Simulation summary

Crystal & Symmetry & Case & Method & Remark & Result \\
\hline
TaPtSe3Te & Cm & +2% biaxial strain in the (100) plane & r2SCAN+D3(BJ) & - & DOS within ~0.2 eV of E_F 0.548 states/eV per atom; E_strained − E_unstrained 6.969 meV/atom; mean in-plane normal stress in the tension-positive convention 2.366 GPa \\
RuPdNi2B2 & Fmm2 & -2.4% biaxial strain in the (010) plane & PBEsol & doubtful: the average over energy may be far from the value at the Fermi level itself, and can even change the other way & DOS within ~0.2 eV of E_F 0.424 states/eV per atom \\
Ti3VCrN5 & R3m & +2% biaxial strain in the (0001) plane, other dimensions held & PBEsol & - & DOS within ~0.2 eV of E_F 0.508 states/eV per atom; spin polarisation near the Fermi level -0.59 %; largest local magnetic moment (spin contribution) 1.978 Bohr magnetons; E_strained − E_unstrained 15.65 meV/atom; mean in-plane normal stress in the tension-positive convention 13.40 GPa \\
zinc arsenide & P-3m1 & - & LDA & - & DOS within ~0.2 eV of E_F 0.230 states/eV per atom \\
Y4SiGeTe2 & Cmmm & - & PBEsol & - & DOS within ~0.2 eV of E_F 0.252 states/eV per atom \\
LaYRu2CSi2 & Cm & - & HSE06 & - & DOS within ~0.2 eV of E_F 0.267 states/eV per atom \\
Y2ZrCu6 & P6/mmm & - & r²SCAN & - & DOS within ~0.2 eV of E_F 0.660 states/eV per atom \\
IrAg2CuAl4 & P3m1 & - & vdW-DF-cx & - & DOS within ~0.2 eV of E_F 0.224 states/eV per atom \\
MnFeCo3Pd3 & P4mm & on the lattice of MnFeCo3Ni3 & optB88-vdW & - & DOS within ~0.2 eV of E_F 1.163 states/eV per atom; spin polarisation near the Fermi level 25.21 %; largest local magnetic moment (spin contribution) 2.709 Bohr magnetons \\
Au2AgSn4 & R-3m & at 1.5 GPa & PBEsol & - & DOS within ~0.2 eV of E_F 0.390 states/eV per atom \\
RhCo7 & P-6m2 & -2.4% biaxial strain in the (11-20) plane & HSE06 & - & DOS within ~0.2 eV of E_F 0.285 states/eV per atom; spin polarisation near the Fermi level -32.37 %; largest local magnetic moment (spin contribution) 2.165 Bohr magnetons \\
TaV5Rh2 & P-4m2 & +2% biaxial strain in the (001) plane & r²SCAN & doubtful: the average over energy may be far from the value at the Fermi level itself, and can even change the other way & DOS within ~0.2 eV of E_F 0.717 states/eV per atom \\
Nb3C4 & Immm & - & PBEsol & - & DOS within ~0.2 eV of E_F 0.451 states/eV per atom \\
Au3Cu & Imm2 & - & PBEsol & - & DOS within ~0.2 eV of E_F 0.244 states/eV per atom; average v_F 10.77 10⁵ m/s; structural energy difference relative to the Pmmn form 13.46 meV/atom \\
MnCuSn & I4mm & at 8 GPa & r²SCAN & - & DOS within ~0.2 eV of E_F 0.509 states/eV per atom; average v_F 4.697 10⁵ m/s; spin polarisation near the Fermi level -54.75 %; largest local magnetic moment (spin contribution) 3.711 Bohr magnetons \\
Ru3Si4 & C2/m & - & r²SCAN & - & DOS within ~0.2 eV of E_F 0.411 states/eV per atom \\